Q: What does ωB97M(2)//PBE0-D3(BJ) give for the gas-phase reaction Zr(vinyl)4 → ZrH(vinyl)3 + C2H2 (remark: not checked against measurements)?
A: The reaction enthalpy ΔH_r at T = 298 K is 165.6 kJ mol⁻¹.

Task: estimate the optB88-vdW//r2SCAN+rVV10 result for the reaction O-H* + Mo(PhEt)2 → O-Mo(PhEt)(PhEt·H)* (Mo(PhEt)2 = bis(ethylbenzene)molybdenum) at a full inhibitor layer of bis(dimethylamino)dimethylsilane (bound by SiMe2(NMe2)2 + H* → SiC4H12N* + C2H7N; 2.1 per nm²) on amorphous SiO₂ with 4.1 OH/nm² (1.45 nm² cell) (remark: not checked against measurements; one patch of a glass that a learned potential made; the slab has a lower form).
Answer: transition-state energy referenced to the reactants at infinite separation 1.25 eV, activation barrier relative to the adsorbed state 2.31 eV, shift of the transition-state energy by the inhibitor, inhibited less uninhibited surface, each at its best site 1.75 eV and reaction energy to the adsorbed products, relative to the separated reactants 0.33 eV

Task: estimate the LC-ωPBE-D3(BJ)/SMD//B3LYP-D4 result for the solution-phase oxidation by HO₂⁻ of the Ge–Si linkage in Ge(SiH₃)(OH)₂–SiH₃ (a cluster mimicking SiGe, with water as solvent) (1 further explicit water, etchant at 1 mol/L, an alternative to the lowest path found, multistep oxidation) (remark: this method missed its lab check; rough, as a constrained structure stands in for a saddle; with so few waters the separated reactants lie too high, so the etchant seems too reactive; ωB97M-V's barriers for Ge and SiGe are far above those from measured etch rates).
Answer: Gibbs free energy barrier at 25 °C (largest rise from the reactants or any preceding minimum) 49.9 kJ mol⁻¹

Task: estimate the HSE result for an O atom (bonded to 3 Al at 1.75 to 1.85 Å; 7.1 Å into the amorphous Al2O3 from the interface) in a stack of Al₂O₃/Si(001) stack (remark: one small model of the interface).
Answer: IAO atomic charge of oxygen in the electronic ground state -0.91 e

Task: estimate the transition-state theory on ωB97M(2)//PBE0-D3(BJ) result for the gas-phase reaction VCl4 + HF → VFCl3 + HCl (remark: not checked against measurements; the barrier from the reactants' complex may be much higher).
Answer: log10 of the rate per molecule in s⁻¹ at a co-reactant partial pressure of 100 Pa and 200 °C -2.4, log10 of the rate per molecule in s⁻¹ at a co-reactant partial pressure of 100 Pa and 300 °C -1.4 and log10 of the rate per molecule in s⁻¹ at a co-reactant partial pressure of 100 Pa and 400 °C -0.7

Task: estimate the rev-vdW-DF2 result for Nb₄N₅ in I4/m (remark: not checked against measurements).
Answer: harmonic formation enthalpy at 298 K relative to solid Nb and gaseous N₂ at 1 bar -1.206 eV per atom

Q: What does r2SCAN+rVV10 give for Co_Cd in wurtzite CdS in P6₃mc?
A: The unpaired-spin count for q = +1 is 4, the unpaired-spin count for q = 0 is 3, the Co local moment for q = +1 (PAW sphere) is 2.64 Bohr magnetons and the Co local moment for q = 0 (PAW sphere) is 2.46 Bohr magnetons.

Task: estimate the RPBE on rescaled r2SCAN geometries result for the Al_Cu–S_Cu defect pair in Cu in Fm3̄m (108-site supercell, 4.42 Å apart, on lattice sites 4.37 Å apart, sharing 2 host neighbours) (remark: the same calculation in r2SCAN missed its lab check on indium's pairs in Cu and Ag).
Answer: pair binding energy (positive when binding is favorable) 0.010 eV